Computed values

3C-GaP, Te_{P}-V_{Ga} complex, lowest-energy configuration for each charge state by HSE06 (remark: not checked against measurements) → lowest principal value of the elastic dipole (positive if it expands the crystal) (charge -2, Fermi level at the valence band top) -2.9 eV, middle principal value of the elastic dipole (positive if it expands the crystal) (charge -2, Fermi level at the valence band top) 0.4 eV, highest principal value of the elastic dipole (positive if it expands the crystal) (charge -2, Fermi level at the valence band top) 0.4 eV
4H-SiC in P63mc, no. 186, Al_{Si}-F_{C} complex, lowest-energy configuration for each charge state by HSE06 (remark: not checked against measurements) → lowest principal value of the elastic dipole (positive if it expands the crystal) (charge 0) -2.3 eV, middle principal value of the elastic dipole (positive if it expands the crystal) (charge 0) 9.1 eV, highest principal value of the elastic dipole (positive if it expands the crystal) (charge 0) 23.4 eV
monoclinic HfO2 in P21/c, Mg on Hf's site next to Sc on Hf's site, in its lowest form at each charge by DD-r2SCAN (remark: the pair may not be bound; not checked against measurements) → lowest principal value of the elastic dipole (positive if it expands the crystal) (charge -3, Fermi level at the valence band top) -2.5 eV, middle principal value of the elastic dipole (positive if it expands the crystal) (charge -3, Fermi level at the valence band top) 2.1 eV, highest principal value of the elastic dipole (positive if it expands the crystal) (charge -3, Fermi level at the valence band top) 13.8 eV
wurtzite GaN, Mn_{Ga}-S_{N} complex, lowest-energy configuration for each charge state by HSE06 (remark: not checked against measurements) → lowest principal value of the elastic dipole (positive if it expands the crystal) (charge +1, Fermi level at the valence band top) 13.7 eV, middle principal value of the elastic dipole (positive if it expands the crystal) (charge +1, Fermi level at the valence band top) 15.3 eV, highest principal value of the elastic dipole (positive if it expands the crystal) (charge +1, Fermi level at the valence band top) 21.5 eV
cubic In2O3, Ga_{In}, lowest-energy configuration for each charge state by HSE06 (remark: not checked against measurements) → lowest principal value of the elastic dipole (positive if it expands the crystal) (charge 0) -9.6 eV, middle principal value of the elastic dipole (positive if it expands the crystal) (charge 0) -9.6 eV, highest principal value of the elastic dipole (positive if it expands the crystal) (charge 0) -7.5 eV
wurtzite AlN in P63mc, Hf on Al's site next to a vacancy of N, in its lowest form at each charge by HSE06 (remark: not checked against measurements) → lowest principal value of the elastic dipole (positive if it expands the crystal) (charge +1, Fermi level at the valence band top) 3.0 eV, middle principal value of the elastic dipole (positive if it expands the crystal) (charge +1, Fermi level at the valence band top) 8.3 eV, highest principal value of the elastic dipole (positive if it expands the crystal) (charge +1, Fermi level at the valence band top) 9.8 eV
hexagonal La2O3, F_{O}-Hf_{La} complex, lowest-energy configuration for each charge state by HSE06 (remark: the supercell may bias an open shell's anisotropy; unreliable, as a carrier is only weakly bound; not checked against measurements) → lowest principal value of the elastic dipole (positive if it expands the crystal) (charge +1, Fermi level at the valence band top) -4.9 eV, middle principal value of the elastic dipole (positive if it expands the crystal) (charge +1, Fermi level at the valence band top) -0.3 eV, highest principal value of the elastic dipole (positive if it expands the crystal) (charge +1, Fermi level at the valence band top) 0.9 eV
α-Ge, C_{Ge}-S_{Ge} complex, lowest-energy configuration for each charge state by HSE06 → lowest principal value of the elastic dipole (positive if it expands the crystal) (charge 0) -14.9 eV, middle principal value of the elastic dipole (positive if it expands the crystal) (charge 0) -14.9 eV, highest principal value of the elastic dipole (positive if it expands the crystal) (charge 0) 5.2 eV